Simulation summary

- a shorted capacitor of polar (Pca21) Hf0.5Zr0.5O2 (001) between W(110) electrodes, 8 cation planes thick, ordered alloy, at +1% biaxial strain, bcc W strained to fit the film, abrupt single-domain model, polarization counted from cubic fluorite: TASK on r2SCAN+rVV10 geometries (remark: not checked against measurements) normal component of the electric field within the film (negative if directed against the polarisation) 2.0 MV/cm
- wurtzite AlN with Si on 18.8% of the cation sites and compensating vacancies on 6.25% of the cation sites, stress-free, one quasi-random Al36Si9N48 cell: LDA (remark: the same calculation in r2SCAN+rVV10 missed its lab check) thickness-extensional coupling factor squared, k_t² 8.3 %
- initially bare amorphous InGaZnO4, after replacing 0.9 O per nm² by 2 F each, 1.16 nm² cell: r2SCAN+rVV10 (remark: one patch of a glass that a learned potential made) avg. Bader partial charge prior to modification, surface In binding 1 added F 1.88 e, avg. Bader partial charge, surface In carrying 1 added F, after modification 1.94 e, avg. In-O back bond length, surface before modification, intact bonds, surface In with 1 added F 2.101 Å, mean interatomic distance along intact In–O back bonds in the modified surface, for surface In binding 1 added F 2.093 Å
- (100) surface of HfF4, ligand transfer F* + AlCl(CH3)2 → Cl* + AlF(CH3)2, which hands Cl to a top Hf atom (originally bonded to 6 F), 1.52 nm² surface cell: rev-vdW-DF2//r2SCAN+rVV10 (remark: not checked against measurements) adsorption energy of the reactant in the initial state, negative when bound -1.45 eV, E_rxn, isolated reactants to isolated products 0.01 eV, energy of the adsorbed products relative to the separated reactants, before desorption -1.43 eV, desorption energy of the volatile product 1.44 eV
- the gas-phase dissociative electron attachment e⁻ + NSi2H6 → SiH3NSiH2 + H⁻, parent molecule: disilylaminyl radical: r2SCAN-D4//ωB97X-D3(BJ) (remark: not checked against measurements) thermodynamic energy threshold E_thr at 0 K 1.18 eV
- gaseous Cu(NH2)2, name: diamidocopper: ωB97M-V without VV10//ωB97X-D3(BJ) (remark: not checked against measurements) mean static electronic polarizability volume α′ 10.6 Å3
- the aqueous cleavage of the Si-O bond of Si(OH)3-OSiH3 (a cluster model of SiO2) by OH⁻, 1 further explicit water, etchant at 1 mol/L, associative path: ωB97M-V/SMD//B3LYP-D4 (remark: this method missed its lab check; with so few waters the separated reactants lie too high, so the etchant seems too reactive) E_el(reactant complex) − E_el(separated reactants) -90.3 kJ/mol, ΔE_elec of TS1 (Si–O formation, H transfer) vs. separated reactants -44.1 kJ/mol, E_elec rel. to isolated reactants (INT, adduct) -87.2 kJ/mol, relative electronic energy of TS2 (Si-O scission, separated reactants as zero) -63.3 kJ/mol, product complex (PC) electronic energy relative to infinitely separated reactants -87.3 kJ/mol
- amorphous SiO2 with 4.1 OH/nm², reaction O-[C6H15Si]* + MoCl5 → O-MoCl4* + [C6H15Si]Cl at a full inhibitor layer of (tert-butyl)(dimethylamino)dimethylsilane (bound by SiMe2(tBu)(NMe2) + H* → SiC6H15* + C2H7N; 2.1 per nm²), supercell area 1.45 nm², p_gas = 10 Pa: transition-state theory on rev-vdW-DF2//r2SCAN+rVV10 (remark: not checked against measurements; a higher saddle may lie on the way; one patch of a glass that a learned potential made; the slab has a lower form; with estimated vibrations) log10[k(400 °C)/s⁻¹] for the adsorbed precursor state reacting -11.7
- Si3≡Si• dangling bond near the Al2O3/Si(001) interface, 0.9 Å into the Si from interface 1, the upper (001) face of Si against Al2O3, total charge 0, reaction: Si-H + HF → Si-F + H2: r2SCAN+rVV10 (remark: one path at one site in one model; the bonds that change differ from those named; not checked against measurements) E_rel of the initial state (ref. charge-neutral passivated site alone and free HF) -0.51 eV, E_TS − [E(neutral passivated site) + E(HF, gas)] 1.28 eV, relative energy of the final state (zero = neutral passivated site alone + HF gas) -0.54 eV, E(separated products) − E(separated reactants) -0.97 eV
- interstitial N2 in an amorphous In–Ga–Zn oxide with atomic ratio In:Ga:Zn = 2:2:1, mean for sites next to voids, Fermi energy at the conduction band edge, with respect to gaseous N2: HISS (remark: a learned potential made the glass; not checked against measurements; without dispersion) defect formation energy E^f[X^q] for q = 0 1.08 eV
- layer of F adatoms on the (111) surface of Rh, surface cell area 1.01 nm²: rev-vdW-DF2 (remark: at best metastable in rev-vdW-DF2; may be far too high, as forms that rebuild the surface were set aside) work function at an adsorbate density of 19.9 nm⁻² 8.54 eV, mean Bader partial charge summed over each adsorbate, at 19.9 adsorbates per square nanometer -0.44 e
- Al-substituted polar orthorhombic Hf0.5Zr0.5O2 with Al on 6.25% of cation sites and 1.56% of the O sites vacant to compensate it, (111) film, +1% biaxial strain, Hf15Zr15Al2O63 SQS cell, homogeneous polarization switching with polar and spacer layers interchanged: r2SCAN+rVV10 mean anion–cation relative displacement 0.443 Å, effective charge per anion over the polarisation reversal path -1.95 e
- Mo(110)-(2×1)-O (0.5 ML, threefold hollow sites) after adsorption of 3.6 Cl atoms/nm², reaction HCl(g) → Cl(surface) + 1/2 H2(g), 1.12 nm² surface cell: r2SCAN+rVV10 (remark: this method missed its lab check; a rebuilt layer, which a real surface needn't reach) ΔE_r averaged over coverage from 0 to this value -1.72 eV
- NH(ads) on Si-terminated TiSi2(111), C54 phase: optB88-vdW//rev-vdW-DF2 (remark: the same calculation in rev-vdW-DF2 missed its lab check) formation energy referenced to gas-phase NH3 and H2 -0.54 eV
- cubic Y2O3 (Ia-3), Ir on Y's site, on the 8a site with 6 O neighbours at a mean 2.28 Å: DD-RSH-CAM emission FWHM at 300 K for electron capture in charge state +1 0.69 eV
- gaseous SbMe2(NHMe), name: dimethyl(methylamido)antimony: r2SCAN-D4//ωB97X-D3(BJ) (remark: not checked against measurements; the ion is at best metastable) adiabatic electron affinity (EA_a) -0.51 eV, vertical detachment energy of the anion 0.58 eV
- SrCo2Al9 (P6/mmm), geometry optimized at the r²SCAN level: PBEsol G/A (ballistic) across (0001) 0.269 ×10¹⁵ S/m², G/A (ballistic) across (10-10) 0.192 ×10¹⁵ S/m², G/A (ballistic) across (11-20) 0.188 ×10¹⁵ S/m², G/A (ballistic) across (10-11) 0.265 ×10¹⁵ S/m²
- dissociative electron ionisation of an isolated PdO molecule into Pd⁺, neutral O and 2 outgoing electrons: B2GP-PLYP-D3(BJ)//ωB97X-D3(BJ) (remark: not checked against measurements; includes a large, rough spin-orbit shift) thermodynamic energy threshold E_thr at 0 K 10.37 eV
- gas-phase reaction MgCp(SH) → MgCp + SH: a collision-limit estimate on r2SCAN-D4//PBE0-D3(BJ) (remark: not checked against measurements) common logarithm of an upper bound on the high-pressure-limit rate constant in s⁻¹ at 200 °C -22.1, common logarithm of an upper bound on the high-pressure-limit rate constant in s⁻¹ at 300 °C -15.4, common logarithm of an upper bound on the high-pressure-limit rate constant in s⁻¹ at 400 °C -10.7
- monoclinic HfO2 (P21/c), Hf-site La (La_Hf), charge state -1, free-carrier scattering neglected, defect concentration 1 × 10²⁰ cm⁻³, directionally averaged: PBEsol (partly with r2SCAN force constants) + T-matrix and Boltzmann transport (remark: the same calculation in r2SCAN missed its lab check on dopants that give free carriers; the defect's scattering is probably a little low; the host's anharmonic force constants fit less well than usual) k_L (T = 200 K) 16.7 W/m·K, k_L (T = 400 K) 8.46 W/m·K, k_L (T = 600 K) 5.86 W/m·K
- 4H-SiC (P63mc), vacancy of Si next to interstitial F, 4H polytype, charge -1, spin 1, on the hexagonal site of Si, about Cs symmetry, nucleus: Si with 4 C at 1.81 to 1.90 Å, 1.81 Å from the atom with the most spin, mean of 2 alike: DD-PBE0 on HSE06 geometries net spin within the atom's Voronoi cell 0.006 electrons
- bare RuAl(110), intact adsorbed Ta(NMe2)5, coverage 1.00 per nm²: r2SCAN on r2SCAN+rVV10 geometries (remark: at best metastable, as a reacted form is lower) work function after adsorption 3.15 eV
- transition state of the gas-phase reaction CoCp(CO)2 + Si(NH2)4 → Co(NH2)(CO)2 + Si(NH2)3(cyclo[CHCHCHCHCH]), triplet path; second reactant: a molecular model of an amino group; surface modeled: silicon nitride: ωB97X-D3(BJ) (remark: another of the model's groups binds in the highest saddle, which may lie too low) absolute value of the imaginary frequency 170 cm⁻¹, Co–N bond length (additional bond between the reactants) 2.13 Å, Mayer bond order (MBO) of the additional Co–N bond linking the reactants 0.38, sum of Hirshfeld charges on the atoms of the first reactant -0.13 e, net spin population on the first reactant fragment 1.92
- interstitial N at the coincidence interface of B20 CoSi(001) with bcc Ta(110), 1.15 nm² of interface per solute atom, supercell with 6:15 surface cells, rotation angle 1°, in-plane strains in Ta of 2.7% and -3.2%: RPBE (remark: not checked against measurements; an idealized interface, with no sites tried inside the Ta; the interface was relaxed in a higher electronic state) minimum segregation energy over all sites, referenced to an interstitial site in bulk CoSi (negative = attractive) -4.91 eV